Formula, Space group, Theory, Electron band mass [m₀]
IO4SrTc, "C2/m, #12", r2SCAN+rVV10, 4.00